Calculated properties

At the BEEF-vdW on rescaled rev-vdW-DF2 geometries level, a layer of atomic N on the Mo/Si-terminated tetragonal MoSi2(110) surface (θ_N = 9.3 atoms/nm²) (remark: the same calculation in rev-vdW-DF2 missed its lab check on pure metals; the layer reconstructs the surface, and other reconstructions may be lower; metastable, as a structure with another adatom moved lies lower) shows a layer adsorption energy per N atom, referenced to NH3(g) minus 3/2 H2(g), exothermic negative of 0.35 eV.